First-principles data

| crystal | case | theory | remark | transition level above valence band of In0.5Ga0.5As (+1/0) [eV] | transition level above valence band of In0.5Ga0.5As (+1/-1) [eV] | transition level above valence band of In0.5Ga0.5As (0/-1) [eV] |
|---|---|---|---|---|---|---|
| interstitial H near the interface of Al2O3 on cation-terminated In0.5Ga0.5As(001) | 7.3 Å into the In0.5Ga0.5As from interface 1, the upper cation-terminated (001) face of In0.5Ga0.5As against Al2O3, bonded to 1 As at charge +1, bonded to 1 Ga at charge -1 | r²SCAN | one site in one model; one charge is only metastable; the same calculation in HSE06 missed its lab check | 0.79 | 0.53 | 0.27 |